Simulation summary

| Compound | Space group | Method | Result |
|---|---|---|---|
| monoclinic PdBrCl | P2₁/c | r²SCAN+rVV10 | electron mass (at 7° from [101]) 0.83 m_e; electron mass (along b) 0.99 m_e; electron mass (at 11° from [10−1]) 3.9 m_e |
| triclinic P₂N₇H₁₂Br | P1̄ | r²SCAN+rVV10 | electron mass (at 3° from a) 0.46 m_e; electron mass (at 10° from [1−11]) 0.47 m_e; electron mass (at 21° from [011]) 0.51 m_e |
| triclinic C₂₂H₂₆Cl₂N₆Pd | P1̄ | r²SCAN+rVV10 | electron mass (at 16° from b) 6.7 m_e; electron mass (at 17° from the normal to the bc plane) 20 m_e; electron mass (at 19° from the normal to the ab plane) 49 m_e |
| rhombohedral ScIn₂CrS₆ | R3 | r2SCAN | electron mass (in the ab plane) 1.6 m_e; electron mass (along c) 1.3 m_e |
| monoclinic C₁₀H₂₂N₄S₂ | P2₁/c | r²SCAN+rVV10 | electron mass (along b) 1.3 m_e; electron mass (at 18° from c) 1.7 m_e; electron mass (at 18° from the normal to the bc plane) 2.6 m_e |
| LiSbO3 | Pnna | r2SCAN | electron mass (along c) 0.39 m_e; electron mass (along a) 0.42 m_e; electron mass (along b) 0.56 m_e |
| monoclinic Tl₂Tm₂PaS₆ | C2/m | r²SCAN+rVV10 | electron mass (along b) 1.5 m_e; electron mass (along a) 1.7 m_e; electron mass (normal to the ab plane) 2.4 m_e |
| rhombohedral Ca₃SnBr₈ | R3̄m | r²SCAN+rVV10 | electron mass (in the ab plane) 0.60 m_e; electron mass (along c) 5.4 m_e |